DFT results

HSE06 at r2SCAN's lattice predicts that a phosphorus-on-indium antisite defect in InP (q = +2, point group T<sub>d</sub>) (remark: further local modes may be missing) has a ⟨d(P–P)⟩ over 4 P neighbors of the defect P (64-site cell, single k-point) of 2.264 Å.